First-principles data

formula; functional; remark; dissociation energy at 0 K [eV]
removal of one neutral fluorine atom from InF2(NH2)⁺ in vacuum to leave InF(NH2)⁺; ωB97M-V//ωB97X-D3(BJ); not checked against measurements; 2.57